First-principles data

According to EV93, a (110)-oriented surface of Pb$_{4}$S$_{5}$Sn (space group I4/m) (t$_{film}$ = 19.7 Å) has a conduction band minimum below the vacuum level of 2.71 eV.
At the HSE06 level, As$_\text{O}$ (next to 2 Ge and 1 Si) in ordered Ge$_{0.5}$Si$_{0.5}$O$_{2}$ (space group Cmmm) (sublattice concentration 1/32) shows a substitution energy of 10.14 eV.
According to SCAN+rVV10, a (100) film of KLiS (about 13 Å thick, with Cs for the outermost K) has an ionization energy of 3.62 eV.
At the r2SCAN level, neutral V$_\text{Pd}$ in Al$_{4}$Ca$_{2}$PdPt$_{3}$ (space group P$\bar{4}$m2) (40-site supercell, all Δμ = 0 relative to the elemental phases) shows an E$_{form}$ of 1.18 eV.
At the r2SCAN+D4 level, a neutral P-on-In antisite in InGa3P4 (space group P-4m2) (32-atom cell, from the pure elements) shows an E$_{form}$ of 2.73 eV.
At the r2SCAN+D3(BJ) level, Sb$_\text{Te}$ in Cl$_{2}$Mg$_{2}$Te (space group R$\bar{3}$m) (14.3% Sb-doped) (remark: doubtful: the moment doesn't fit the electron count, so bands are partly filled on this k-mesh) shows a total spin magnetic moment of the cell of 0.556 μ_B and a largest local magnetic moment (spin contribution) of 0.139 μ_B.
At the r2SCAN+SOC level, a (010)-oriented surface of Au$_{2}$Ba$_{2}$Sn (space group Immm) (t$_{film}$ = 12.8 Å) shows an E$_{vac}$ − E$_{F}$ of 3.23 eV.
At the r2SCAN level, neutral Al$_\text{As}$ (next to 1 Al, 1 As and 2 In) in ordered In$_{0.5}$Al$_{0.5}$As (space group Amm2) (cell size N$_{atoms}$ = 48) shows an average outward displacement of the defect's nearest neighbors of -0.011 Å and a maximum host-atom displacement of 0.539 Å.
At the r2SCAN+D3(BJ)-ATM level, a (101)-oriented surface of Au$_{3}$Mg$_{2}$Ti (space group P4/mmm) (t$_{film}$ = 9.1 Å) shows a calculated E$_{gap}$ of 0.00 eV.
According to rev-vdW-DF2, Li$_\text{Bi}$ in tetradymite-type Bi$_{2}$Se$_{2}$Te (sublattice concentration 1/14) has a substitution energy of 0.02 eV.
At the HLE17 level, Sb$_\text{Te}$ (6-fold site) in La$_{2}$MoO$_{12}$Te$_{3}$ (space group Pnma) (sublattice concentration 1/12) shows a total spin magnetic moment of the cell of 1 μ_B.
At the PBEsol+DMFT level, Ca$_\text{La}$ (17-fold site) in La$_{3}$Ru$_{2}$Zn$_{9}$ (space group C2/m) (sublattice concentration 1/6) shows a highest long-lived on-site d-electron moment in the paramagnetic (PM) phase of 0.116 μ_B and a largest instantaneous d-shell moment m$_{inst}$ of 1.397 μ_B.
According to r2SCAN, a (001)-oriented surface of F$_{4}$LiMn (space group P2$_{1}$/c) (t$_{film}$ = 13.1 Å) has a surface energy of 0.41 J/m^2.
At the HSE06 level, a (100)-oriented surface of orthorhombic AIS (t$_{film}$ = 14.0 Å) shows an ionization energy of 6.33 eV.
According to r2SCAN, a neutral Ti vacancy (site 1 of 3) in Hf5Ti3C8 (space group P1) (48-atom cell) has a density of states N(E) averaged over approximately E$_{F}$ ± 0.4 eV of 0.223 states/eV per atom.
At the PBEsol level, a (110) film of MgIr8 (about 12 Å thick ({100} on the underlying cubic axes), with Ru for the outermost Ir) shows a density of states N(E) averaged over approximately E$_{F}$ ± 0.2 eV of 1.319 states/eV per atom.
According to DD-r2SCANH, neutral Si$_\text{Ge}$ (site 1 of 2) in Ge$_{2}$N$_{8}$Si$_{3}$Zr (space group Cc) (cell size N$_{atoms}$ = 28) has a calculated widest band gap in the vicinity of the Fermi level of 5.165 eV and a calculated E$_{LUMO}$ − E$_{HOMO}$ of 5.165 eV.
At the optB88-vdW level, Ca$_{3}$InPt$_{8}$ (space group Cm) shows a density of states N(E) averaged over approximately E$_{F}$ ± 0.4 eV of 0.460 states/eV per atom.
At the LC-ωPBE level, MgHg2Se3 (space group Cm) shows a calculated E$_{gap}$ of 5.51 eV.
At the r2SCAN+rVV10 level, a (0001)-oriented surface of Ir$_{3}$Rh (space group P6$_{3}$/mmc) (t$_{film}$ = 4.4 Å) (remark: doubtful: it includes the strain energy of another functional's geometry) shows a surface energy of 2.69 J/m^2.
According to PBEsol, Br$_{2}$Cl$_{2}$CuIn$_{2}$ (space group I4/mmm) has a volume of 24.8 Å3/atom.
At the PBEsol level, Ba3ZnHgP4 (space group Cm) shows a mass per unit volume of 5.722 g/cc, a nearest-neighbor distance averaged over all atoms of 2.692 Å, a lattice parameter a of 16.50 Å, a b-axis length of 4.397 Å, a c-axis length of 6.964 Å and an angle β between the conventional lattice vectors a and c of 112.9 degrees.
According to vdW-DF2, a (100)-oriented surface of AuLa$_{2}$Pt$_{2}$ (space group P4/mbm) (t$_{film}$ = 11.5 Å) has an E$_{vac}$ − E$_{F}$ of 3.61 eV.
At the r2SCAN level, Cd$_\text{Pd}$ in Au$_{7}$Pd (space group Fm$\bar{3}$m) (sublattice concentration 1/4) shows a lattice parameter a of 8.215 Å, a mean distance between the dopant and its 12 nearest neighbours of 2.931 Å and a relative change in volume per atom of 1.063 %.
At the HSEsol level, Ga$_\text{Si}$ (9-fold site) in Rh$_{3}$ScSi$_{7}$ (space group R$\bar{3}$c) (sublattice concentration 1/28) shows a density of states N(E) averaged over approximately E$_{F}$ ± 0.4 eV of 0.062 states/eV per atom.
According to r2SCAN, neutral V$_\text{Sn}$ in AuCa$_{3}$Ge$_{2}$Sn$_{3}$ (space group P31m) (cell size N$_{atoms}$ = 27) has a density of states N(E) averaged over approximately E$_{F}$ ± 0.4 eV of 0.349 states/eV per atom.
According to r2SCAN+SOC, Nb$_\text{W}$ in Mo$_{3}$TaW (space group I4mm) (sublattice concentration 1/5) has a substitution energy of -0.32 eV.
At the MACE-MPA-0 (machine-learned potential) level, S$_\text{O}$ (site 8 of 8) in silicon dioxide (SiO$_{2}$) (space group P1) (sublattice concentration 1/40) shows a substitution energy of 4.02 eV.
At the r2SCAN+D3(BJ)-ATM level, neutral V$_\text{Sb}$ (site 1 of 5) in Al$_{4}$AsGa$_{2}$Sb$_{5}$ (space group C2) (36-site supercell, all Δμ = 0 relative to the elemental phases) (remark: doubtful: it includes the strain energy of another functional's geometry) shows an E$_{form}$ of 3.70 eV.
At the HISS+SOC level, Al$_\text{Ti}$ in titanium disilicide (TiSi$_{2}$) (space group P3$_{2}$12) (sublattice concentration 1/9) (remark: doubtful: the average over energy may be far from the value at the Fermi level itself, and can even change the other way) shows a density of states N(E) averaged over approximately E$_{F}$ ± 0.4 eV of 0.275 states/eV per atom.
At the r2SCAN level, CaIr$_{2}$Nb$_{2}$ (space group I4/mmm) shows a lattice parameter a of 4.459 Å and a c-axis length of 10.36 Å.
According to HSE06, a (001)-oriented surface of N$_{5}$Nb$_{3}$Ti$_{2}$ (space group C2/m) (t$_{film}$ = 19.4 Å) has a density of states N(E) averaged over approximately E$_{F}$ ± 0.2 eV of 0.294 states/eV per atom.